Calculated properties

Task: estimate the r²SCAN+rVV10 result for rutile TiO2 with 2 Y for Ti and 1 O vacancy in 8 formula units (lowest arrangement found, (110) film clamped to the lattice of MoO2, space group P1, the ideal rutile cell's axes a ≤ b) (remark: this method missed its lab check; the rutile cell is partly reconstructed; functionals give different space groups; for one orientation of the dopants; the film keeps a shear from its dopants' order; r2SCAN+rVV10 missed a lab check of how strain shifts anatase's soft mode; undoped rutile TiO2 comes out much too soft).
Answer: soft-mode frequency along c 368 cm-1 and soft-mode share of the ionic permittivity along a 0.10